When neutral silver on the platinum site (Ag_Pt) (next to 12 Pt) in AgPt7 in #225 (32-atom cell, Pt-rich) is calculated with HSE06 (remark: doubtful: it includes the strain energy of another functional's geometry), the formation energy E_f is 0.46 eV.
We ran PET-MAD-S 1.6+D3(BJ) (machine-learned potential) on the (010) surface of Y4N2S2Se in C2/m (5.7 Å film) and found that its surface energy per unit area is 1.47 J/m².
We ran HISS on Ta4HfSi3(101) surface in #140 (11.3 Å film) (remark: doubtful: it includes the strain energy of another functional's geometry) and found that its surface energy per unit area is 2.14 J/m².
When Sn2Pb2SeTe3(10-10) surface in #166 (5.1 Å film) is calculated with r²SCAN, the ionization energy is 4.74 eV.
We ran optB88-vdW on the (10-10) surface of hcp Ba in P63/mmc (15.0 Å film) (remark: doubtful: it includes the strain energy of another functional's geometry) and found that its surface energy per unit area is 0.42 J/m².
We ran HSE12s on InP and found that its calculated smallest direct gap is 1.441 eV. Experiment gives it a band gap of 1.3 eV (p-type).
When Al2Ti6C in #225 is calculated with SevenNet-0 (machine-learned potential), the bulk elastic modulus is 124 GPa.
We ran SevenNet-0 (machine-learned potential) on Os2RuZn3F18 in #143 and found that its mean atomic volume is 14.0 Å3/atom.